First-principles data

| formula | space group | theory | formation energy [eV/atom] |
|---|---|---|---|
| Ti5VSn2O2 | #38 | DFT (PBEsol) | -1.2 |